At the HISS level, a near-interface Si dangling bond with three Si back-bonds at HfSiO₄/Si(001) (0.6 Å into the Si from interface 1, the upper (001) face of Si against HfSiO4, total charge 0, reaction: Si-H + H′2 → Si-H′ + HH′) (remark: one path at one site in one model; the same calculation in HSE06 missed its lab check) shows an E_rel of the initial state (ref. charge-neutral passivated site alone and free H₂) of 0.15 eV, a transition state (TS) energy with the non-interacting neutral passivated defect and H₂ gas molecule as the reference of 1.93 eV and a product-state energy referenced to the isolated neutral passivated defect and gaseous H₂ of 0.15 eV. At the hybrid DFT (HSE06) level, a threefold-coordinated Si atom with one dangling bond and three O neighbours, near the interface between SiO₂ and Si(110) (4.3 Å into the amorphous SiO2 from interface 2, total charge 0, reaction: Si-H + H′2 → Si-H′ + HH′) (remark: one path at one site in one model; this method missed its lab check) shows an E_rel of the initial state (ref. charge-neutral passivated site alone and free H₂) of 0.27 eV and a product-state energy referenced to the isolated neutral passivated defect and gaseous H₂ of 0.17 eV. According to r2SCAN+rVV10, an N dangling bond (backed by three Ga) near the interface of Al2SiO5 on GaN(0001) (1.1 Å into the GaN from interface 2, the N face, (000-1), of GaN against Al2SiO5, total charge 0, reaction: N-H + H′2 → N-H′ + HH′) (remark: one path at one site in one model; not checked against measurements) has an E_rel of the initial state (ref. charge-neutral passivated site alone and free H₂) of 1.07 eV, a transition state (TS) energy with the non-interacting neutral passivated defect and H₂ gas molecule as the reference of 2.59 eV and a product-state energy referenced to the isolated neutral passivated defect and gaseous H₂ of 1.07 eV. At the RPBE level, an As dangling bond (backed by two Ga and one As) near the interface of Al2O3 on As-terminated GaAs(001) (1.6 Å into the GaAs from interface 2, the lower As-terminated (001) face of GaAs against Al2O3, total charge 0, reaction: As-H + H′2 → As-H′ + HH′) (remark: one path at one site in one model; an end point may not be fully relaxed; not checked against measurements) shows an E_rel of the initial state (ref. charge-neutral passivated site alone and free H₂) of 0.60 eV. At the DFT (r2SCAN) level, an O dangling bond (backbond to one Si) near the SiO₂/strained-Si₀.₇₅Ge₀.₂₅(110) interface, Si₀.₇₅Ge₀.₂₅ strained to Si (5.7 Å into the amorphous SiO2 from interface 1, total charge 0, reaction: O-H + H′2 → O-H′ + HH′) (remark: one path at one site in one model; the same calculation in HSE06 missed its lab check) shows an E_rel of the initial state (ref. charge-neutral passivated site alone and free H₂) of 0.03 eV, a transition state (TS) energy with the non-interacting neutral passivated defect and H₂ gas molecule as the reference of 2.76 eV and a product-state energy referenced to the isolated neutral passivated defect and gaseous H₂ of 0.03 eV.